Formula, Space group, System, Theory, Length of the most stretched Mg–F bond at 17.5% shear strain [Å], Length of the most stretched Mg–F bond at 21% shear strain [Å], Length of the most stretched Mg–F bond at 24.5% shear strain [Å], Length of the most stretched Mg–F bond at 28% shear strain [Å]
tetragonal F2 Mg1, No. 136, "rutile structure, shear on the (110) plane in the [001] direction, remaining stresses relaxed to zero", DFT-r2SCAN, 2.041, 2.079, 2.134, 2.205